Computed values

According to scalar-relativistic r2SCAN, an isolated Re⁰–Ir⁰ atom pair (in the lowest electronic state located) has an excitation energy from the lowest to the next electron configuration found at 0.45 Å of 0.03 eV, an excitation energy from the lowest to the next electron configuration found at 0.5 Å of 0.35 eV, an excitation energy from the lowest to the next electron configuration found at 0.6 Å of 0.41 eV, an excitation energy from the lowest to the next electron configuration found at 0.7 Å of 0.05 eV, an excitation energy from the lowest to the next electron configuration found at 0.8 Å of 0.05 eV and an excitation energy from the lowest to the next electron configuration found at 0.9 Å of 0.07 eV.